Calculations on the reaction RuO4 → RuO4* (in which the surface's Si-N bond parts) at a full inhibitor layer of octylphosphonic acid (bound by OctPO3H2 + NH2* → PC8H18O3* + NH3; 4.3 per nm²), less one molecule per cell, on a-Si3N4 surface bearing 4.3 NH2 groups and 4.3 NH groups per nm² (1.16 nm² supercell, gas pressure 10 Pa) with transition-state theory on optB88-vdW//r2SCAN+rVV10 (remark: not checked against measurements; a structure isn't fully relaxed; from a constrained structure, not a true saddle; its edge-sharing tetrahedra may be unusually reactive; its electronic state is in doubt; one patch of a glass that a learned potential made; other bonds change too; the reference layer relaxed to a lower form; the slab has a lower form; with estimated vibrations) yield a log10 of the rate constant of the reaction from the adsorbed state in s⁻¹ (250 °C) of -42.1.

Calculations on a Pca2_1 ZrO2 (001) slab in vacuum (4 cation layers) (polar axis: c, cell area: 27 Å², H2O uptake: 2 per face per cell, face labels: as-cut polarization) with HSE06 on r2SCAN+rVV10 geometries (remark: not checked against measurements; the film left that phase as it relaxed, and what it became depends on the search) yield an excess energy per surface area (mean of both faces, relative to the crystal and free H2O at 0 K) of -0.131 J/m² and an energy relative to the bulk monoclinic (P21/c) phase and free H2O at 0 K of 8.2 meV per cation.

Calculations on an O vacancy holding one H (charge 0; as H on metal; the missing O was bonded to 3 In and 1 Ga; nearest metals Ga at 1.9 Å, In at 2.3 Å, In at 2.5 Å, In at 2.8 Å and In at 2.9 Å) in low-density non-crystalline InGaZnO4 (mass density 5.53 g/cm³) with HSE06 on r2SCAN geometries (remark: not checked against measurements; a learned potential made the glass; this form is never the stable one in HSE06) yield a standard deviation of the whole ESR pattern from In, Ga and H hyperfine splittings of 588.8 mT, a standard deviation of the whole ESR pattern from In, Ga and H hyperfine splittings (without the nucleus that adds most) of 9.0 mT and a participation ratio of the spin (as a share of a cell of about 170 atoms) of 0.023.

With PBE0-D3(BJ)//ωB97X-D3(BJ), we obtain for gaseous CBr (name: bromomethylidyne radical) an adiabatic ionization energy of 8.92 eV.

With r2SCAN+rVV10//rev-vdW-DF2, we obtain for the reaction MoO2(acac)2(g) + 4 HCHO(g) → Mo(s) + 2 C2H2(g) + 10 CO(g) + 9 H2(g) (acac: acetylacetonate) (remark: this method missed its lab check, putting depositions too far uphill) an electronic reaction energy of 18.31 eV, a reaction free energy with each gas at 1 bar (200 °C) of 5.29 eV, a reaction free energy with each gas at 1 bar (300 °C) of 3.06 eV and a reaction free energy with each gas at 1 bar (400 °C) of 0.81 eV.

With transition-state theory on RPBE//r2SCAN+rVV10, we obtain for the etch step HBr(g) → Br (on 1 Co and 1 Si) + H (on 1 Co and 1 Si) (HBr breaking its H-Br bond) on Si-Co-Si trilayer termination of clean CoSi2(111) (1.10 nm² slab cell) (remark: not checked against measurements) a log10 of the rate of crossing the barrier in s⁻¹ (from the gas at 1 Torr, per free site, 250 °C) of 0.4 and a log10 of the rate of crossing the barrier in s⁻¹ (from the gas at 1 Torr, per free site, 600 °C) of 1.6.

With r2SCAN, we obtain for a Ru substitutional (Ru_Ag) in silver (remark: the same calculation in PBEsol missed its lab check) an isotropic principal value of the elastic dipole (positive if it expands the crystal) of -1.8 eV.

Calculations on the decomposition of HCOOH* to HCOO* + H* over Rh(111) in the presence of coadsorbed cyclopentadienyl (Cp) at 1.9 nm⁻² (slab cell with a surface area of 1.57 nm²) with harmonic transition-state theory on r2SCAN+rVV10//rev-vdW-DF2 (remark: the same calculation in rev-vdW-DF2 missed its lab check on clean surfaces' barriers; any barrier to entering the layer is left out; the slab's lower magnetic state isn't used) yield a log10 of the reaction probability per collision from the gas (300 °C, if the layer doesn't block it) of 0.0.

With HSE06 (partly with r2SCAN force constants) + T-matrix and Boltzmann transport, we obtain for Na on the Zn site (Na_Zn) in zinc oxide (charge state -1, free-carrier scattering neglected, defect concentration 1 × 10²⁰ cm⁻³) (remark: the same calculation in r2SCAN missed its lab check on dopants that give free carriers) a mean phonon-defect scattering rate from the mass change alone (1.5 THz) of 0.30 ns⁻¹, a mean phonon-defect scattering rate from the mass change alone (2 THz) of 0.91 ns⁻¹, a mean phonon-defect scattering rate from the mass change alone (3 THz) of 6.6 ns⁻¹ and a mean phonon-defect scattering rate from the mass change alone (4 THz) of 22 ns⁻¹.

With ωB97M-V//ωB97X-D3(BJ), we obtain for the formation of the GaF⁺/Cl⁻ ion pair in electron collisions with free GaFCl molecules (remark: not checked against measurements) a thermochemical threshold energy at 0 K of 8.83 eV.

With r2SCAN+rVV10, we obtain for P on the W site (P_W) in 2H-tungsten diselenide (P6_3/mmc) a distance from the P atom to its nearest neighbour, Se (charge -1) of 2.38 Å and a displacement of the P atom from the lattice site (charge -1) of 0.81 Å.

Calculations on an In atom (bonded to 4 O; to 5 O without the defect; 2.58 Å from the defect) at an O vacancy holding one H (charge +1; as H on metal; the missing O was bonded to 3 In and 1 Ga; nearest metals In at 1.9 Å, In at 2.2 Å, In at 2.6 Å, Ga at 2.7 Å and In at 3.8 Å) in amorphous In-Ga-Zn-O (In:Ga:Zn = 3:2:1) with HSE06 on r2SCAN geometries (remark: such values missed their lab check, which had only other elements; a learned potential made the glass) yield a quadrupole coupling C_Q of ¹¹⁵In of 199 MHz.

Calculations on AlH2* → AlH* + H* on Al/Sc-terminated Al3Sc(111) with optB88-vdW//rev-vdW-DF2 (remark: the same calculation in rev-vdW-DF2 missed its lab check) yield an activation barrier from the adsorbed reactant of 0.51 eV.

With transition-state theory on rev-vdW-DF2//r2SCAN+rVV10, we obtain for tricarbonyl(trimethylenemethane)ruthenium adsorbed on a full inhibitor layer of ethanol (bound by EtOH + OH* → C2H5O* + H2O; 4.1 per nm²) on a-TiO2 slab with 4.1 surface OH per nm² (1.46 nm² supercell, gas pressure 10 Pa) (remark: not checked against measurements; one patch of a glass that a learned potential made; with estimated vibrations) a log10 of the equilibrium fractional coverage by the intact molecule, ignoring reactions (250 °C) of -8.7.

With B2GP-PLYP-D3(BJ)//ωB97X-D3(BJ), we obtain for e + CHFBr → F + CHBr+ + 2e (dissociative ionization, gas phase) (remark: not checked against measurements) a thermochemical threshold energy at 0 K of 13.70 eV.

With HSE06, we obtain for a Cl substitutional (Cl_C) in diamond (carbon) (charge -2, spin 1/2, about Cs symmetry, nucleus: Cl with 3 C at 1.73 to 2.06 Å, part of the defect, 2.06 Å from the atom with the most spin) (remark: the isotropic part lacks core polarization; in a test radical the isotropic part was over 25% off the all-electron value) an isotropic ³⁵Cl hyperfine coupling a of 279 MHz and an axial ³⁵Cl hyperfine coupling b (A∥ = a + 2b) of 36.6 MHz.

With TASK, we obtain for oxygen vacancy with 2 incorporated hydrogen atoms near the interface of amorphous HfO2 on amorphous InGaZn4O7 (0.9 angstroms inside the InGaZn4O7 (amorphous) from interface 2) (remark: one site in one model; the glass itself may hold the carrier; the passivant doesn't stay bonded at the defect; a nearby site is lower; a lower state of another sort isn't counted; includes a wider rearrangement of the stack; the same calculation in HSE06 missed its lab check) a transition level above valence band of amorphous InGaZn4O7 (+4/+2) of 0.27 eV.

Calculations on a C atom (in C6H16HfN2; bonded to 3 H and C; C-C 1.53 Å) of the adsorbed product of the step O-H* + O-Hf(NEtMe)3* → (O)2Hf(NEtMe)2* + HNEtMe (earlier: Hf(NEtMe)4 binds at O-H and loses NEtMe as HNEtMe) on hydroxylated monoclinic HfO2(-111) surface (2.3 terminal OH/nm², 2.3 bridging OH/nm²) (at a coverage of 0.76/nm²) with HSE06 ΔSCF on r2SCAN+rVV10 geometries (remark: not checked against measurements; the product may have lower forms) yield a core-level C 1s binding-energy shift (relative to C bonded to 3 H and C in gaseous Hf(NEtMe)4) of -0.57 eV.

With CCSD(T)//ωB97X-D3(BJ), we obtain for the gas-phase dissociation BH(NHMe)2 → BH(NHMe) + NHMe (remark: not checked against measurements) a bond dissociation energy at 0 K of 5.23 eV.

Calculations on tricarbonyl(2,3-dimethylbutadiene)ruthenium adsorbed on a full inhibitor layer of acetic acid (bound by AcOH + OH* → C2H3O2* + H2O; 3.4 per nm²) on a-SiO2 slab with 4.1 surface OH per nm² (in-plane cell area 1.45 nm²) with rev-vdW-DF2//r2SCAN+rVV10 (remark: not checked against measurements; one patch of a glass that a learned potential made; the slab has a lower form) yield a molecular adsorption energy (negative if bound) of -0.64 eV.

Calculations on a Si self-interstitial (Si_i) in tantalum disilicide (P6_222) (lowest-energy non-dumbbell interstitial found, in an open site) with RPBE + dilute-defect thermodynamics with r2SCAN vibrations (remark: not checked against measurements) yield a log10 of the equilibrium concentration per lattice site at 400 °C (stoichiometric crystal) of -28.6, a log10 of the equilibrium concentration per lattice site at 400 °C (0.2 at.% excess Si) of -23.3 and a log10 of the equilibrium concentration per lattice site at 400 °C (0.2 at.% excess Ta) of -34.9.

Calculations on the gas-phase reaction HCl + Si(OSiH3)3 → H + SiCl(OSiH3)3 (second reactant: a molecular model of an E′ centre, which is a threefold Si with an unpaired electron; surface modeled: silica) with PW6B95-D3(BJ)//ωB97X-D3(BJ) (remark: not checked against measurements) yield a reaction enthalpy at 298 K of -66.5 kJ/mol.

Calculations on dichlorobis(cyclopentadienyl)hafnium adsorbed on a full inhibitor layer of acetylacetone (enol) (bound by Hacac → C5H7O2* + ½ H2; 2.7 per nm²) on bare W(110) (1.48 nm² cell) with transition-state theory on optB88-vdW//r2SCAN+rVV10 (remark: not checked against measurements; with estimated vibrations) yield a log10 of the rate constant of molecular desorption in s⁻¹ (150 °C) of 11.2 and a log10 of the rate constant of molecular desorption in s⁻¹ (250 °C) of 12.4.

Calculations on a short-circuited W(110)/Hf0.5Zr0.5O2(001)/W(110) capacitor with a polar Pca2_1 film (8 cation planes thick, ordered alloy, bcc W strained to fit the film, abrupt single-domain model, polarization counted from cubic fluorite, with 1/2 F added for each outermost cation at its top interface, polarized toward the top interface, at the interface that the polarization points toward) with r2SCAN+rVV10 (remark: not checked against measurements; the film reconstructed here) yield an areal density of contacts from the film's O to the electrode's W of 13.9 per nm², a shortest length of contacts from the film's O to the electrode's W of 2.04 Å, a mean length of contacts from the film's O to the electrode's W of 2.18 Å, an areal density of contacts from the film's Zr to the electrode's W of 13.9 per nm², a shortest length of contacts from the film's Zr to the electrode's W of 2.92 Å and a mean length of contacts from the film's Zr to the electrode's W of 3.31 Å.